DFT results

DD-r2SCANH with spin-orbit coupling gives SnSiO$_{3}$ in P2/c a theoretical band gap of 4.42 eV.